First-principles data

alpha-Ta2C, r2SCAN-relaxed structure by r²SCAN + Boltzmann transport with a constant relaxation time (remark: this method missed its lab check on Hall coefficients for a constant mean free path) → ordinary weak-field Hall coefficient at 295 K (negative if electron-like) (field along a) -24.3 ×10⁻¹⁰ m³/C, ordinary weak-field Hall coefficient at 295 K (negative if electron-like) (field along c) -16.6 ×10⁻¹⁰ m³/C, ordinary weak-field Hall coefficient at 295 K (negative if electron-like) (averaged over directions) -21.7 ×10⁻¹⁰ m³/C
Ru (P6_3/mmc), self-supporting film (orientation (0001), thickness 1.07 nm), 5-atomic-layer slab, ordered H adsorption on the top side at a coverage of 7.9 × 10¹⁴ atoms/cm² by RPBE on rescaled r²SCAN geometries (remark: this method missed its lab check on elements' work functions) → work function (mean of the top and bottom faces) 4.82 eV
zincblende GeSi, selenium substituting for germanium (SeGe), ordered cell, defect charge +2, defect density 1e20 cm⁻³, scattering by free carriers not included by HSE06 (partly with r²SCAN force constants) + T-matrix and Boltzmann transport (remark: the same calculation in r2SCAN missed its lab check on dopants that give free carriers; from a small supercell, whose images affect the defect strongly; the real, disordered material conducts heat much less well) → lattice thermal conductivity at 300 K (with only the defect's mass change) 131 W/(m K), lattice thermal conductivity at 300 K (with only the defect's force-constant change) 100 W/(m K)
SiOCH, modeled as methylated amorphous SiO2 with 2.8 Si-CH3 and 1.4 OH per nm², bis(ethylcyclopentadienyl)ruthenium adsorbed on a full inhibitor layer of hexamethyldisilazane (bound by SiMe3(NHSiMe3) + H* → SiC3H9* + SiC3H11N; 0.7 per nm²), simulation cell cross-section 1.45 nm² by r²SCAN+rVV10 (remark: not checked against measurements; one patch of a glass that a learned potential made; the slab may have a lower form) → molecular adsorption energy (negative if bound) -0.72 eV
CH3NCH adsorbate on Cu(111) by rev-vdW-DF2 → net Bader charge on the adsorbate -0.35 e, work function change on adsorption (one adsorbate per 0.9 nm²) -0.85 eV, highest harmonic wavenumber of the adsorbate 3000 cm-1
bare Mo(110), C atom (bonded to H and 2 N, and to 2 Mo of the surface) of intact adsorbed 1,2,4-triazole, coverage 0.89 per nm² by PBEsol ΔSCF on r²SCAN+rVV10 geometries (remark: not checked against measurements) → core-level C 1s binding-energy shift (relative to C bonded to H and 2 N in gaseous triazole, 1.32 and 1.34 Å from its heavy neighbours, after adding the adsorbate-free surface's work function) -2.07 eV
a-InGaZnO4 at a low density of 4.75 g/cm³, O atom (bonded to 3 In at 2.09 to 2.11 Å), sample 2, generated by quenching, no defect introduced by r²SCAN with semicore states (remark: such values missed their lab check; a learned potential made the glass) → quadrupole coupling C_Q of ¹⁷O 4.18 MHz
gas-phase dissociation MgH(OiPr) → MgH + OiPr by PBE0-D3(BJ)//ωB97X-D3(BJ) (remark: not checked against measurements) → bond dissociation energy at 0 K 3.93 eV
wurtzite GaN, gallium-on-nitrogen antisite defect (GaN), charge +3, spin 1/2, about Cs symmetry, nucleus: N with 4 Ga at 1.89 to 1.97 Å, 4.21 Å from the atom with the most spin by r²SCAN on HSE06 geometries (remark: this charge is never the stable one) → quadrupole coupling eQVzz/h of ¹⁴N 0.56 MHz, net spin on the atom (in its Voronoi cell) 0.015 electrons
Si(100)-(2×1), with one H on each dimer atom, reaction Si-H* + Hf(MeCp)2Me2 → Si-Me* + HfH(MeCp)2Me (Hf(MeCp)2Me2 = dimethylbis(methylcyclopentadienyl)hafnium), 1.18 nm² cell, gas at 10 Pa by transition-state theory on r²SCAN+rVV10 (remark: this method missed its lab check on sticking probabilities; crowded by its periodic images; with estimated vibrations) → log10 of the prefactor of the reaction from the adsorbed state in s⁻¹ (250 °C) 11.4, log10 of the rate constant of the reaction from the adsorbed state in s⁻¹ (250 °C) -0.1
Al3Ni (Pnma) by PBEsol + Boltzmann transport (remark: the same calculation in r2SCAN missed its lab check) → phonon-limited resistivity at 673 K (along a) 32.8 μΩ cm, phonon-limited resistivity at 673 K (along b) 26.0 μΩ cm, phonon-limited resistivity at 673 K (along c) 33.3 μΩ cm, phonon-limited resistivity at 673 K (averaged over directions) 30.3 μΩ cm
polar o-HfO2 with 12.5% of the cations replaced by In and 3.12% of the O sites left vacant as compensation, no applied stress, one SQS realization with cell contents Hf28In4O62 by r²SCAN+rVV10 (remark: not checked against measurements) → Hill bulk modulus 212 GPa, Hill shear modulus 101 GPa